{"compound": "WMoS₃Te", "space_group": "P2₁/m", "method": "r²SCAN+rVV10", "hole effective mass (harmonic mean over directions) [m_e]": 0.983}
{"compound": "ScIrAs", "space_group": "P-62m", "method": "DFT (PBEsol)", "density of states within about 0.2 eV of the Fermi energy [states/eV per atom]": 0.574, "G_Hill [GPa]": 80.50, "Young's modulus (Voigt–Reuss–Hill average) [GPa]": 209.9, "C11 [GPa]": 310.9, "C12 [GPa]": 125.1, "C13 [GPa]": 118.9}
{"compound": "Ru₂Pt", "space_group": "P3̄m1", "system": "on the lattice of Ru2Co", "method": "LAK", "density of states within about 0.2 eV of the Fermi energy [states/eV per atom]": 0.855, "mean magnitude of the group velocity on the Fermi surface [10⁵ m/s]": 6.077}
{"compound": "PdNi₃Ge₂Si₂", "space_group": "Pm", "system": "-3% uniaxial strain along [100], other dimensions held", "method": "PET-OMat-S (machine-learned potential)", "ΔE vs. the undeformed cell [meV atom⁻¹]": 8.751, "uniaxial stress (tension positive) [GPa]": -6.931}